Simulation summary

With optB88-vdW//rev-vdW-DF2, we obtain for the reaction Rh(CH3C(O)CHC(CH2)O)(cod)* → Rh(cod)* + CH3C(O)CHC(CH2)O* on Rh(111) (cod: 1,5-cyclooctadiene) (remark: the same calculation in rev-vdW-DF2 missed its lab check) an Ea from the adsorbed reactant of 0.32 eV.
Calculations on a Zn atom (bonded to 4 O at 1.91 to 2.02 Å) in low-density non-crystalline InGaZnO4 (mass density 5.53 g/cm³) (pristine structure from quench run 8) with HSE06 on r2SCAN geometries (remark: such values missed their lab check; a learned potential made the glass) yield a ⁶⁷Zn NMR quadrupolar coupling parameter C_Q of 21.7 MHz.
With r2SCAN-D4/SMD//B3LYP-D4, we obtain for the Si–O bond-breaking step in the wet etching of SiO2 (modeled by the Si(OH)3-OSi(OH)3 cluster) by aqueous HF with acetic acid (extra explicit H2O: 3, etchant: 1 mol/L, preassociated, mechanism: associative) (remark: this method missed its lab check) a relative Gibbs energy of the post-reaction complex (25 °C, separated reactants as zero) of -5.2 kJ/mol.
With PBEsol on HSE06 geometries, we obtain for a silicon vacancy (VSi) in alpha-quartz SiO2 (charge -1, spin 1/2, about C1 symmetry, nucleus: Si with 4 O at 1.61 to 1.64 Å, 1.64 Å from the atom with the most spin) (remark: this charge is never the stable one) a Voronoi spin population of the atom of 0.000 electrons.
With harmonic transition-state theory on rev-vdW-DF2, we obtain for AlF2(a) → AlF(a) + F(a) on the Mo(110) facet (remark: this method missed its lab check on barriers) a log10 k_fwd (s⁻¹) at 200 °C of 7.6, a log10 k_fwd (s⁻¹) at 300 °C of 8.5, a log10 k_fwd (s⁻¹) at 400 °C of 9.1 and a base-10 logarithm of the per-site reverse rate constant in s⁻¹ at 300 °C and unit coverages of 9.9.
Calculations on (0001)-oriented wurtzite AlN between short-circuited titanium-terminated TiC(111) electrodes (film: 8 cation layers, single domain, electrodes: cubic (B1) TiC strained to film, interfaces: abrupt) with RPBE on r2SCAN+rVV10 geometries (remark: not checked against measurements) yield an internal electric field along the film normal (positive along the polarization) of 4.4 MV/cm.
Calculations on dissociative electron attachment to gas-phase Ge(SiH3)2 producing Ge(SiH3)⁻ and SiH3 with PBE0-D3(BJ)//ωB97X-D3(BJ) (remark: not checked against measurements) yield a thermochemical reaction threshold ΔE(0 K) of 0.78 eV.
With transition-state theory on HSE06-D3(BJ)//r2SCAN+rVV10, we obtain for the reaction In (adatom) + Al (top layer) → In (top layer) + Al (adatom) (an adatom's exchange into the top layer) on clean AlAs(110) (1.36 nm² cell) (remark: not checked against measurements) a common logarithm of the reaction rate constant over the barrier (s⁻¹) at T = 400 °C of 0.0, a common logarithm of the reaction rate constant over the barrier (s⁻¹) at T = 550 °C of 2.3 and a common logarithm of the reaction rate constant over the barrier (s⁻¹) at T = 700 °C of 4.0.
Calculations on the reaction AlH2(Cp)* → AlH2* + (Cp)* on Al/Ir-terminated IrAl(110) with r2SCAN+rVV10//rev-vdW-DF2 (remark: the same calculation in rev-vdW-DF2 missed its lab check; a bond is so stretched that an adsorbate may be little more than its pieces; the barrier may be far too high, as the path may not begin at the reactant's lowest pose) yield an Ea from the adsorbed reactant of 1.89 eV.
With r2SCAN+rVV10, we obtain for interstitial Si in alpha-GeTe [R3m] (remark: the guest may have taken a host atom's site; this charge state isn't settled) a net atomic charge of Si from Bader analysis, defect charge state +2 of 0.49 e.
Calculations on Y2RhSi3 [P63/mmc] (crystal structure from r2SCAN) with HSE06 + Boltzmann transport with a constant mean free path (remark: the same calculation in r2SCAN missed its lab check) yield a single-band carrier concentration at 295 K from the absolute value of the mean RH of 0.722 ×10²² cm⁻³ and a Hall mobility at 295 K divided by the mean free path in nm of 2.78 cm²/(V s).
With CCSD(T)//ωB97X-D3(BJ), we obtain for the OH⁻ + ZrF3 fragmentation channel in DEA to gaseous ZrF3(OH) (remark: not checked against measurements) a thermochemical reaction threshold ΔE(0 K) of 3.81 eV.
With r²SCAN, we obtain for HfN [Fm-3m] (in shear on (001) along [110], other stresses relaxed) a smallest hafnium–nitrogen separation at maximum stress between atoms that were neighbours at zero strain of 2.24 Å and a d_max(Hf–N) at peak stress over pairs that are neighbors at zero strain of 2.43 Å.
With PBEsol + Boltzmann transport with a constant mean free path, we obtain for LaRu4B4 [P42/n] (crystal structure from r2SCAN) (remark: the same calculation in r2SCAN missed its lab check) a single-band carrier concentration at 295 K from the absolute value of the mean RH of 1.35 ×10²² cm⁻³ and a Hall mobility at 295 K divided by the mean free path in nm of 2.51 cm²/(V s).
Calculations on HfO2 in the tetragonal P42/nmc phase with 6.25% aluminum and 6.25% tantalum substitution on the cation sublattice (in-plane lattice fixed to the polar phase's (001) plane at +2% biaxial strain, most stable orientation of this phase, one Hf28Al2Ta2O64 special quasirandom structure) with PBEsol (remark: not checked against measurements; the tetragonal cell is distorted, and is tetragonal only on average) yield a shortest pseudocubic lattice parameter of 5.018 Å, a median of the three pseudocubic lattice parameters of 5.080 Å and a largest pseudocubic lattice parameter of 5.334 Å.
With r2SCAN with HSE06 band edges, we obtain for a ruthenium-for-aluminum substitution (RuAl) in ScAl7N8 [Cm] (ordered alloy, substitution at a 2a site surrounded by 4 nitrogen atoms on average 1.91 Å away, grown to best favour this substitution, with ruthenium and aluminum chemical potentials of 0 and -2.23 eV referenced to the pure elements) (remark: the host itself is unstable; the chemical potentials are unsure; an unsure finite-size correction; not checked against measurements) an energy of formation for net charge +3 with the electron chemical potential at the VBM of -0.54 eV, an energy of formation for net charge -3 with the electron chemical potential at the VBM of 16.70 eV and an energy of formation for net charge -4 with the electron chemical potential at the VBM of 22.36 eV.